Computed values

With HSE06+BSE, we obtain for F$_2$O$_6$P$_2$Ti in P$\bar{3}$m1 a binding energy E$_{bind}$ of the lowest momentum-direct exciton of 1.395 eV, a lowest dipole-allowed exciton energy of 3.295 eV and a refractive index n at 589 nm with electron-hole interaction of 1.849. With r2SCAN+D4, we obtain for BaBeHSb in P3m1 a lowest optical phonon frequency at Γ (imaginary shown as negative) of 108.9 cm-1, a mean high-frequency relative permittivity of 8.966, a directionally averaged long-wavelength refractive index of 2.994 and an optical anisotropy Δn (n$_e$ − n$_o$) of -0.297. With PET-OMat-S (machine-learned potential), we obtain for Hf$_2$InW in P4/mmm an elastic modulus C$_{44}$ of 78.22 GPa, a Poisson's ratio from the Hill-averaged bulk and shear moduli of 0.299, a polycrystalline P-wave velocity of 3.819 km s⁻¹, a S-wave velocity of the polycrystalline material of 2.046 km s⁻¹ and a Debye temperature Θ$_D$ from the average sound velocity of 249.4 K. Calculations on BaSrAgAuO4 in P-1 with OFR2 yield a mixing energy relative to Sr$_2$AgAuO$_4$ and Ba$_2$AgAuO$_4$ in the C2/m structure of 2.512 meV atom⁻¹.